Simulation summary

TiRhAg (C2/c)
functional: HSE06
volume per atom: 15 Å³/atom

Nb₈AsP₇ (Cmm2), at a pressure of 3 GPa
functional: r2SCAN+rVV10
volume per atom: 16 Å³/atom